DFT results

T-phase (P42/nmc) ZrO$_{2}$ (100) film with 16 layers of metal ions and vacuum on both sides, indexed with a = 3.6 Å, b = 3.6 Å, c = 5.2 Å, no adsorbates; r2SCAN+rVV10 (remark: not checked against measurements); surface stress along the cell's 5.20 Å edge (positive if tensile): -4.19 N/m; surface stress perpendicular to the cell's 5.20 Å edge (positive if tensile): 7.83 N/m; magnitude of the shear surface stress along the cell's 5.20 Å edge: 0.04 N/m